Calculated properties

[LDA] dimolybdenum carbide (Mo2C) in No. 60: volume per atom = 12 Å³ per atom
[GGA-PBEsol] LaIrSi3 in I4mm, neutral Ir-on-Si antisite (5-fold site), 25-atom cell, from the pure elements: ΔEf = 0.0 eV